At the r²SCAN level, ScZrNi2Sn2 in R3m shows a volume of 19.2 A^3/atom.

At the PBEsol level, AuLa8Ba3F32 in Cm, No. 8 shows a volume of 15.5 A^3/atom.